C₃₀H₃₂N₂O₂ (P-1), 2 GPa by r²SCAN+D3(BJ) => frequency of the lowest Γ-point optical mode (negative values denote imaginary frequencies) 54.01 cm^-1
Y₂CoNi₄Sn₃ (P-4m2) by PET-OMat-S (machine-learned potential) => frequency of the lowest Γ-point optical mode (negative values denote imaginary frequencies) 37.70 cm^-1
CsRhS₂ (R-3m) by r2SCAN meta-GGA => frequency of the lowest Γ-point optical mode (negative values denote imaginary frequencies) 66.42 cm^-1
CsKSb₃ (Fmmm) by DFT (PBEsol) => frequency of the lowest Γ-point optical mode (negative values denote imaginary frequencies) 30.58 cm^-1
MgBeCd₄Se₆ (P3m1) by SevenNet-0 (machine-learned potential) => frequency of the lowest Γ-point optical mode (negative values denote imaginary frequencies) 19.66 cm^-1
NbSI₂ (C2) by PET-OMAD-S+D3(BJ) (machine-learned potential) (remark: doubtful: it relaxed to a cell whose proportions differ from the given one's by over 8%) => frequency of the lowest Γ-point optical mode (negative values denote imaginary frequencies) 56.31 cm^-1
Pb₂ZnWO₆ (Fm-3m) by PET-OMat-S (machine-learned potential) => frequency of the lowest Γ-point optical mode (negative values denote imaginary frequencies) -144.7 cm^-1
InSbSSe2 (P3m1) by PET-OMAD-S+D3(BJ) (machine-learned potential) => frequency of the lowest Γ-point optical mode (negative values denote imaginary frequencies) 47.96 cm^-1
ordered CoNiSn₀.₅Ge₀.₅ (Pmc2₁) by PET-OMat-S (machine-learned potential) => frequency of the lowest Γ-point optical mode (negative values denote imaginary frequencies) 70.67 cm^-1
AuVO₃ (R-3) by PET-MAD-S 1.6 (machine-learned potential) => frequency of the lowest Γ-point optical mode (negative values denote imaginary frequencies) 45.59 cm^-1
ordered Ga₀.₅Al₀.₅Se (P-6m2) by DFT-LDA => frequency of the lowest Γ-point optical mode (negative values denote imaginary frequencies) 21.30 cm^-1
ordered MnS₀.₇₅Se₀.₂₅ (P3m1) by SevenNet-l3i5 (machine-learned potential) => frequency of the lowest Γ-point optical mode (negative values denote imaginary frequencies) 38.15 cm^-1
Cs₂Rb₂HgSb₂ (R-3m) by DFT (PBEsol) => frequency of the lowest Γ-point optical mode (negative values denote imaginary frequencies) 19.85 cm^-1
Ba₂SrZr₂SnO₉ (P-3m1) by SevenNet-0 (machine-learned potential) => frequency of the lowest Γ-point optical mode (negative values denote imaginary frequencies) -78.12 cm^-1
Au₄Ga₃P₃ (P3m1) by DFT (PBEsol) => frequency of the lowest Γ-point optical mode (negative values denote imaginary frequencies) -30.46 cm^-1
BAl₃P₂As₂ (Cmm2) by GFN1-xTB (tight binding) => frequency of the lowest Γ-point optical mode (negative values denote imaginary frequencies) 77.64 cm^-1
ordered In₀.₅Ga₂.₅BSb₄ (R3m) by PET-OMat-S (machine-learned potential) => frequency of the lowest Γ-point optical mode (negative values denote imaginary frequencies) 20.22 cm^-1
Mo₃NP (Cmcm) by r2SCAN meta-GGA => frequency of the lowest Γ-point optical mode (negative values denote imaginary frequencies) -106.3 cm^-1
CaPdPb₄ (Cmcm) by PET-OMat-S (machine-learned potential) => frequency of the lowest Γ-point optical mode (negative values denote imaginary frequencies) 19.37 cm^-1
ordered GaTe₀.₅S₀.₅ (P4/mmm), in the Al₂TeS lattice by DFT-LDA => frequency of the lowest Γ-point optical mode (negative values denote imaginary frequencies) -132.4 cm^-1
ordered In₀.₅Al₀.₅S (C2/c) by r2SCAN meta-GGA => frequency of the lowest Γ-point optical mode (negative values denote imaginary frequencies) 33.44 cm^-1
Hf₃Zr₃RuSb₂ (P-62m) by PET-MAD-S 1.6 (machine-learned potential) => frequency of the lowest Γ-point optical mode (negative values denote imaginary frequencies) 75.03 cm^-1
Zr₂MoGe₂ (P4/mbm) by DFT (PBEsol) => frequency of the lowest Γ-point optical mode (negative values denote imaginary frequencies) 70.50 cm^-1
CuAlF4 (P-43m), at 6 GPa by DFT (PBEsol) => frequency of the lowest Γ-point optical mode (negative values denote imaginary frequencies) 58.41 cm^-1, birefringence (ne − no) 0.000
V₅CrMn₆ (Immm) by MACE-MPA-0 (machine-learned potential) => frequency of the lowest Γ-point optical mode (negative values denote imaginary frequencies) 153.4 cm^-1
LiAc₂OsSe₆ (Fm-3m) by SevenNet-0 (machine-learned potential) => frequency of the lowest Γ-point optical mode (negative values denote imaginary frequencies) -101.1 cm^-1
CO₂ (R-3c) by BLYP+D3 => frequency of the lowest Γ-point optical mode (negative values denote imaginary frequencies) 47.80 cm^-1
MnRh₂S₄ (Fd-3m) by vdW-DF2 => frequency of the lowest Γ-point optical mode (negative values denote imaginary frequencies) 118.8 cm^-1
C₃H₆N₂S (P2₁/c), 0.5 GPa by r²SCAN+D3(BJ) => frequency of the lowest Γ-point optical mode (negative values denote imaginary frequencies) 26.87 cm^-1
C10H7Sb3 (P-1) by rVV10 => frequency of the lowest Γ-point optical mode (negative values denote imaginary frequencies) 22.34 cm^-1
Ni4Ag5Cu (P4/mmm) by MACE-MPA-0 (machine-learned potential) => frequency of the lowest Γ-point optical mode (negative values denote imaginary frequencies) 44.78 cm^-1
Sr₂CoPd₃Ga₄ (P-4m2) by PET-OMat-S (machine-learned potential) (remark: doubtful: it relaxed to a cell whose proportions differ from the given one's by over 8%) => frequency of the lowest Γ-point optical mode (negative values denote imaginary frequencies) 60.68 cm^-1